Calculated properties

| formula | system | theory | remark | 298 K enthalpy referenced to the isolated reactants [kJ mol⁻¹] |
|---|---|---|---|---|
| reactant complex of the gas-phase ligand exchange Ru(MeCp)2 + Al(CH3)3 → Ru(MeCp)(CH3) + Al(MeCp)(CH3)2 | singlet | ωB97M-V//ωB97X-D3(BJ) | not checked against measurements | -28.1 |
| reactant complex of the gas-phase protolysis Nb((CH3)3CN)(N(CH3)2)3 + (CH3)3CNH2 → Nb((CH3)3CNH)((CH3)3CN)(N(CH3)2)2 + HN(CH3)2 | singlet | PBE0-D3(BJ)//ωB97X-D3(BJ) | not checked against measurements | -33.1 |